Simulation summary

With r²SCAN, we obtain for an O atom (bonded to 2 In and 1 Ga; 3.57 Å from the defect) at an O vacancy (charge 0; the missing O was bonded to 3 In; nearest metals In at 1.8 Å, In at 1.9 Å, In at 2.3 Å, Ga at 3.2 Å and Zn at 3.6 Å) in low-density amorphous InGaZnO4 (4.75 g/cm³) (remark: such values missed their lab check; a learned potential made the glass) a ¹⁷O quadrupole coupling constant (C_Q) of 5.14 MHz and an asymmetry parameter of the nuclear quadrupole interaction of 0.59.